Calculated properties

diffusion of the O interstitial or interstitialcy along the Σ13 (31-40) twin boundary in WC-type TaN
functional: r2SCAN meta-GGA
remark: not checked against measurements
segregation energy relative to the same defect in bulk TaN (negative = favourable): -3.70 eV